Simulation summary

| formula | space group | system | theory | result |
|---|---|---|---|---|
| HgY | Pm$\bar{3}$m, cubic | constrained to the MgY lattice | DFT (PBE) | C44 28.65 GPa; Poisson's ratio (Voigt–Reuss–Hill average) 0.293; longitudinal sound speed in the polycrystalline material 3.049 km s⁻¹; polycrystalline transverse sound velocity 1.650 km s⁻¹; Debye temperature from elastic constants 181.8 K |
| WP | P$\bar{6}$m2, hexagonal | - | PET-OMAD-S (machine-learned potential) | C44 188.4 GPa |